reaction Ru(acac)2(CO)2* → Ru(acac)2(CO)* + CO* on Al-terminated RuAl(100) precovered with 4.3 C2H5 per nm², 1.61 nm² cell, acac: acetylacetonate by harmonic transition-state theory on r2SCAN+rVV10//rev-vdW-DF2 (remark: the same calculation in rev-vdW-DF2 missed its lab check on clean surfaces' barriers; may be too fast, as any rise to the separated fragments isn't counted) => log10(k_f/s⁻¹) at 200 °C -11.9, log10(k_f/s⁻¹) at 300 °C -7.6, log10(k_f/s⁻¹) at 400 °C -4.6, log10 γ (reaction probability per gas-phase collision with the surface, no blocking by the layer, 300 °C) -14.7
reaction CoCp2* → Co(Cp)* + (Cp)* on Co/Si-terminated CoSi(100) by harmonic transition-state theory on r2SCAN+rVV10//rev-vdW-DF2 (remark: the same calculation in rev-vdW-DF2 missed its lab check on barriers; the energy of spin polarization is rev-vdW-DF2's; may be off by tenths of an eV, from the treatment of spin; may be too high, as its change with spin is borrowed; the path may rise further; only an estimate, as no saddle converged; the slab's lower magnetic state isn't used) => log10(k_f/s⁻¹) at 200 °C -1.3, log10(k_f/s⁻¹) at 300 °C 1.2, log10(k_f/s⁻¹) at 400 °C 3.0, log10 of the reverse rate coefficient in s⁻¹ per surface site at 300 °C, for unit coverages of the reacting species -16.0
reaction Co(Me-amd)2* → Co(Me-amd)* + Me-amd* on Si-terminated CoSi2(111) precovered with 6.1 Co per nm², 1.49 nm² cell, Me-amd: N,N'-dimethylacetamidinate by harmonic transition-state theory on RPBE//rev-vdW-DF2 (remark: the barrier may be too high, as the path starts above the reactants' lowest state; DFT didn't follow the whole path; may be too fast, as any rise to the separated fragments isn't counted) => log10(k_f/s⁻¹) at 200 °C 6.5, log10(k_f/s⁻¹) at 300 °C 7.8, log10(k_f/s⁻¹) at 400 °C 8.7, log10 of the reactive sticking coefficient at 300 °C -5.9
the reaction Si3H8* → SiH3SiH2SiH2* + H* on Si-terminated tetragonal MoSi2(112) precovered with 5.6 I per nm², 1.24 nm² cell by harmonic transition-state theory on r2SCAN+rVV10//rev-vdW-DF2 (remark: the same calculation in rev-vdW-DF2 missed its lab check on clean surfaces' barriers; the surface itself rearranges; the barrier may be far too high, as the path may not begin at the reactant's lowest pose; the layer rearranges into a higher form than its reference, and a lower one may exist; the search may have missed a lower arrangement of the layer) => log10(k_f/s⁻¹) at 200 °C 0.8, log10(k_f/s⁻¹) at 300 °C 2.8, log10(k_f/s⁻¹) at 400 °C 4.2
reaction Ir(MeCp)(cod)* → Ir(MeCp)* + cod* on Ir(211) precovered with 7.7 O per nm², 1.82 nm² cell, cod: 1,5-cyclooctadiene by harmonic transition-state theory on optB88-vdW//rev-vdW-DF2 (remark: the same calculation in rev-vdW-DF2 missed its lab check on clean surfaces' barriers; an adsorbed state may be short-lived; DFT didn't follow the whole path; may be too fast, as any rise to the separated fragments isn't counted) => log10(k_f/s⁻¹) at 200 °C 1.9, log10(k_f/s⁻¹) at 300 °C 3.9, log10(k_f/s⁻¹) at 400 °C 5.3
the reaction CHCC* → CH* + C2* on Al/Cu-terminated η2-CuAl(001) (axes b < c < a) by harmonic transition-state theory on rev-vdW-DF2 (remark: this method missed its lab check on barriers; the surface itself rearranges; a much lower path may exist) => log10(k_f/s⁻¹) at 200 °C -6.6, log10(k_f/s⁻¹) at 300 °C -3.2, log10(k_f/s⁻¹) at 400 °C -0.7, log10 of the reverse rate coefficient in s⁻¹ per surface site at 300 °C, for unit coverages of the reacting species 0.7
HCHO* → CH2* + O* on Ru(0001) at a precoverage of 1.3 COD per nm², 1.59 nm² cell, cod: 1,5-cyclooctadiene by harmonic transition-state theory on rev-vdW-DF2 (remark: this method missed its lab check on clean surfaces' barriers) => log10(k_f/s⁻¹) at 200 °C 4.7, log10(k_f/s⁻¹) at 300 °C 6.2, log10(k_f/s⁻¹) at 400 °C 7.3, log10 of the reverse rate coefficient in s⁻¹ per surface site at 300 °C, for unit coverages of the reacting species -3.6
CH3CCH(ads) → CH3CC(ads) + H(ads) on the W(110) surface by harmonic transition-state theory on optB88-vdW//rev-vdW-DF2 (remark: the same calculation in rev-vdW-DF2 missed its lab check on barriers) => log10(k_f/s⁻¹) at 200 °C 2.6, log10(k_f/s⁻¹) at 300 °C 4.5, log10(k_f/s⁻¹) at 400 °C 5.9, log10 of the reverse rate coefficient in s⁻¹ per surface site at 300 °C, for unit coverages of the reacting species 3.7, log10 of the reactive sticking coefficient at 300 °C 0.0
RhCl(CO)2* dissociation into RhCl(CO)* and CO* on H-precovered Rh(211) (11.2 H/nm²), 1.07 nm² cell by harmonic transition-state theory on rev-vdW-DF2 (remark: this method missed its lab check on clean surfaces' barriers; the barrier may be too high, as the path starts above the reactants' lowest state; may be too fast, as any rise to the separated fragments isn't counted) => log10(k_f/s⁻¹) at 200 °C 9.6, log10(k_f/s⁻¹) at 300 °C 10.1, log10(k_f/s⁻¹) at 400 °C 10.5
the reaction Al(dmap)I* → AlI* + dmap* on Al-terminated NiAl(100), dmap: 1-dimethylamino-2-propoxide by harmonic transition-state theory on r2SCAN+rVV10//rev-vdW-DF2 (remark: the same calculation in rev-vdW-DF2 missed its lab check on barriers; the barrier may be far too high, as the path may not begin at the reactant's lowest pose; DFT didn't follow the whole path) => log10(k_f/s⁻¹) at 200 °C 3.4, log10(k_f/s⁻¹) at 300 °C 5.0, log10(k_f/s⁻¹) at 400 °C 6.1, log10 of the reverse rate coefficient in s⁻¹ per surface site at 300 °C, for unit coverages of the reacting species 3.3
dissociation of adsorbed SiH3N(CH3)2 into adsorbed N(CH3)2 and SiH3 on Si-terminated TaSi2(10-12) with 6.5 preadsorbed I atoms per nm², cell cross-section 1.53 nm^2 by harmonic transition-state theory on r2SCAN+rVV10//rev-vdW-DF2 (remark: the same calculation in rev-vdW-DF2 missed its lab check on clean surfaces' barriers; the surface itself rearranges; an adsorbed state may be short-lived; it may split as it lands; the layer rearranges into a higher form than its reference, and a lower one may exist; the search may have missed a lower arrangement of the layer; may be too fast, as any rise to the separated fragments isn't counted) => log10(k_f/s⁻¹) at 200 °C -23.4, log10(k_f/s⁻¹) at 300 °C -17.8, log10(k_f/s⁻¹) at 400 °C -13.8
SiH2I2* → SiHI2* + H* step on CsCl-type RuSi(110) with Ru/Si termination and a PF3 precoverage of 3.1 nm⁻², cell cross-section 0.97 nm^2 by harmonic transition-state theory on r2SCAN+rVV10//rev-vdW-DF2 (remark: the same calculation in rev-vdW-DF2 missed its lab check on clean surfaces' barriers; it may split as it lands) => log10(k_f/s⁻¹) at 200 °C 12.3, log10(k_f/s⁻¹) at 300 °C 12.4, log10(k_f/s⁻¹) at 400 °C 12.5